r2SCAN ΔSCF run on amorphous HfO2 sandwiched between two Pt(111) electrodes, Pt atom (bonded to 1 O at 2.03 Å and 9 Pt at 2.70 to 3.00 Å; in the electrode's outer plane) in a stack (remark: atoms' shifts narrowly missed their lab check; one small model of the interface; the stack has a lower, rebuilt form) finished: core-level Pt 4f binding-energy shift (relative to the mean line inside the electrode) = 0.40 eV